Simulation summary

SiHCl2* → SiCl2* + H* on Rh(100) | rev-vdW-DF2 (remark: not checked against measurements) | reaction energy (each species adsorbed separately): -0.77 eV
reaction Ir(CH2CHCHCH2)(Cp)* + O* → Ir(CH2CHCHCH2)* + cyclo[CH(O)CHCHCHCH]* on Ir(100) | rev-vdW-DF2 (remark: this method puts whole depositions too far uphill) | reaction energy (each species adsorbed separately): -3.67 eV